When B2 NbRu is calculated with PBE, the density of electronic states g(E) within roughly 0.2 eV on either side of the Fermi level is 1.617 states/eV per atom and the mean Fermi velocity ⟨vF⟩ is 3.282 10⁵ m/s. We ran r2SCAN on Co2AgP2O8 [No. 14] and found that its largest on-site spin moment is 2.780 μ_B. We ran PET-OMat-S (machine-learned potential) on Mn4P [No. 221] (remark: not the ground state) and found that its lowest zone-center optical phonon frequency (negative if imaginary) is -129.4 1/cm. When K2AgTlF6 [No. 225] is calculated with PBEsol, the lowest zone-center optical phonon frequency (negative if imaginary) is -95.61 1/cm. When Fe5Co [No. 164] is calculated with PBE, the crystal density is 8.540 g/cm3, the mean nearest-neighbour distance is 2.466 Å, the unit cell dimension a is 2.487 Å, the unit-cell edge length c is 12.27 Å and the ⟨dNN⟩ (Co site, 12-fold coordination) is 2.495 Å. We ran LAK on ZrMn4Al8 [No. 139] (P = 6 GPa) and found that its density of electronic states g(E) within roughly 0.4 eV on either side of the Fermi level is 0.459 states/eV per atom. When Nb2ZrO6 [No. 71] (under biaxial strain of -1.5% in the (001) plane) is calculated with PBE, the largest O–ligand distance in the first coordination shell is 2.551 Å and the strain perpendicular to the (001) plane is 1.593 %. When ZrSiC2 [No. 156] is calculated with PBEsol, the volume is 13.2 Å³/atom. When GeC5 [No. 156] ((0001) in-plane biaxial strain of +2.4%, no out-of-plane cell relaxation) is calculated with PET-OMat-S (machine-learned potential), the E_strain is 16.76 meV atom⁻¹ and the direction-averaged in-plane stress σip (positive for tension) is 13.56 GPa. When Hf2SnPtS8 [No. 10] (-1.6% [100] uniaxial strain) is calculated with HSE06@PBE, the calculated bandgap energy is 1.49 eV. We ran PBE on LaLuF6 [No. 10] (+0.8% [010] uniaxial strain) and found that its E_strain is 0.162 meV atom⁻¹ and its uniaxial stress (+ tensile, − compressive) is 0.794 GPa. We ran PBE0 on SiSn [No. 8] (under biaxial strain of -1% in the (001) plane) and found that its calculated bandgap energy is 1.08 eV.